Computed values

* second transition state in the aqueous cleavage of the Si-Si bond of Si(SiH3)2(OH)-SiH3 (a cluster model of silicon) by HF with acetic acid, 3 further explicit waters, etchant at 1 mol/L, its parts already together, associative path; at this point: Si-Si breaks and H transfer: B3LYP-D4/C-PCM Si–Si distance to the leaving group 3.610 Å, magnitude of the imaginary wavenumber 52 1/cm
* third intermediate in the aqueous cleavage of the Si-Si bond of SiH2(OH)-Si(SiH3)2GeH3 (a cluster model of SiGe) by HF2⁻, 3 further explicit waters, etchant at 1 mol/L, associative path; at this point: with the bond broken and a new group on the center: B3LYP-D4/C-PCM Si–Si distance to the leaving group 4.776 Å, new Si–F bond length 1.631 Å, bond angle between the newly attached and departing groups 144 degrees
* intermediate in the aqueous oxidation of the Si-Si bond of Si(SiH3)F2-SiH3 (a cluster model of silicon) by H2O2 with NH3, 3 further explicit waters, etchant at 1 mol/L, its parts already together, multistep oxidation; at this point: adduct: B3LYP-D4/C-PCM Si–Si distance to the leaving group 2.369 Å, new Si–O bond length 1.831 Å, bond angle between the newly attached and departing groups 87 degrees
* the first transition state in the aqueous cleavage of the Si-Si bond of SiH(NH2)2-SiH3 (a cluster model of silicon-rich nitride) by HF2⁻, 3 further explicit waters, etchant at 1 mol/L, associative path; at this point: Si-F forms: B3LYP-D4/C-PCM Si–Si distance to the leaving group 2.333 Å, magnitude of the imaginary wavenumber 61 1/cm, length of the forming Si–F bond 2.496 Å, attack angle relative to the bond to the leaving group 71 degrees
* aqueous Si(SiH3)2F-SiH3, before any attack on the bond shown by the dash: B3LYP-D4/C-PCM Si–Si distance to the leaving group 2.353 Å
* second intermediate in the aqueous cleavage of the Si-Si bond of SiH2(OH)-SiH(SiH3)2 (a cluster model of silicon) by HF2⁻, 3 further explicit waters, etchant at 1 mol/L, associative path; at this point: with the bond broken and a new group on the center: B3LYP-D4/C-PCM Si–Si distance to the leaving group 4.060 Å, new Si–F bond length 1.631 Å, bond angle between the newly attached and departing groups 165 degrees
* second transition state in the aqueous cleavage of the Si-Si bond of SiH2(OH)-Si(SiH3)3 (a cluster model of silicon) by HF2⁻, 3 further explicit waters, etchant at 1 mol/L, associative path; at this point: Si-Si breaks: B3LYP-D4/C-PCM Si–Si distance to the leaving group 2.991 Å, magnitude of the imaginary wavenumber 34 1/cm
* transition state in the aqueous cleavage of the Si-Si bond of SiH3-SiH3 (a cluster model of silicon) by acid hydrolysis with H3O⁺, 3 further explicit waters, etchant at 1 mol/L, direct path with no adduct; at this point: Si-O forms, Si-Si breaks and 2 H transfers: B3LYP-D4/C-PCM Si–Si distance to the leaving group 2.916 Å, magnitude of the imaginary wavenumber 889 1/cm, length of the forming Si–O bond 1.836 Å, attack angle relative to the bond to the leaving group 170 degrees
* second transition state in the aqueous oxidation of the Si-Si bond of SiH(OSiH3)2-SiH3 (a cluster model of silicon's native oxide) by peracetic acid, 3 further explicit waters, etchant at 1 mol/L, multistep oxidation; at this point: Si-O forms, Si-Si breaks, O-O breaks and 2 H transfers: B3LYP-D4/C-PCM Si–Si distance to the leaving group 2.426 Å, magnitude of the imaginary wavenumber 443 1/cm
* second transition state in the aqueous oxidation of the Si-Si bond of SiH(OH)-SiH2 in the ring SiH(OH)(SiH2)3 (a cluster model of amorphous silicon) by peracetic acid, 3 further explicit waters, etchant at 1 mol/L, multistep oxidation; at this point: Si-O forms, Si-Si breaks and O-O breaks: B3LYP-D4/C-PCM Si–Si distance to the leaving group 2.406 Å, magnitude of the imaginary wavenumber 270 1/cm
* encounter complex of Ru(CH<sub>2</sub>CHCHCH<sub>2</sub>)(CO)<sub>2</sub> and Si<sub>2</sub>H<sub>6</sub> en route to the oxidative-addition product Ru(CH<sub>2</sub>CHCHCH<sub>2</sub>)(SiH<sub>3</sub>)<sub>2</sub>(CO)<sub>2</sub> in the gas phase, 2S+1 = 1: ωB97X-D3(BJ) breaking Si–Si bond length 2.33 Å, Mayer bond order of the breaking Si–Si bond 0.93, bond distance d_Ru–Si of the shorter bond created by the reaction 2.42 Å, Ru-Si Mayer index, shorter of the reaction's new bonds 0.68, Ru–Si distance for the longer bond formed in the reaction 3.82 Å, Ru–Si bond order (Mayer) for the longer of the bonds formed in the reaction 0.03
* first transition state in the aqueous oxidation of the Si-Si bond of SiH2(OH)-SiH3 (a cluster model of silicon) by HO2⁻, 3 further explicit waters, etchant at 1 mol/L, multistep oxidation; at this point: Si-O forms: B3LYP-D4/C-PCM Si–Si distance to the leaving group 2.345 Å, magnitude of the imaginary wavenumber 66 1/cm, length of the forming Si–O bond 2.290 Å, attack angle relative to the bond to the leaving group 78 degrees
* second transition state in the aqueous cleavage of the Si-Si bond of SiH-Si under the dimer of a nine-atom cage cut from Si(100) and capped with H (a cluster model of silicon) by HF2⁻, 3 further explicit waters, etchant at 1 mol/L, direct path with no adduct; at this point: 2 H transfers: B3LYP-D4/C-PCM Si–Si distance to the leaving group 3.961 Å, magnitude of the imaginary wavenumber 948 1/cm
* transition state in the aqueous cleavage of the Si-Si bond of Si(OH)3-SiH3 (a cluster model of silicon) by HCl, 3 further explicit waters, etchant at 1 mol/L, its parts already together, direct path with no adduct; at this point: Si-Cl forms, Si-Si breaks and 2 H transfers: B3LYP-D4/C-PCM Si–Si distance to the leaving group 3.241 Å, magnitude of the imaginary wavenumber 128 1/cm, length of the forming Si–Cl bond 2.101 Å, attack angle relative to the bond to the leaving group 179 degrees
* first transition state in the aqueous cleavage of the Si-Si bond of Si(SiH3)F2-SiH3 (a cluster model of silicon) by water (helped by F⁻), 3 further explicit waters, etchant at 1 mol/L, associative path; at this point: Si-O forms and 2 H transfers: B3LYP-D4/C-PCM Si–Si distance to the leaving group 2.355 Å, magnitude of the imaginary wavenumber 675 1/cm, length of the forming Si–O bond 1.931 Å, attack angle relative to the bond to the leaving group 91 degrees
* vapor-phase oxidative addition (OA) step Ni(PF<sub>3</sub>)<sub>3</sub> + Si<sub>2</sub>H<sub>6</sub> → Ni(SiH<sub>3</sub>)<sub>2</sub>(PF<sub>3</sub>)<sub>3</sub>: ωB97X-D3(BJ) Si–Si distance of the broken bond in the product 4.58 Å, Mayer bond order of the broken Si–Si bond in the product 0.07, Ni-Si distance (shorter new bond in the product) 2.28 Å, Ni-Si Mayer bond order (shorter new bond in the product) 0.74, Ni-Si distance (longer new bond in the product) 2.29 Å, Ni-Si Mayer bond order (longer new bond in the product) 0.73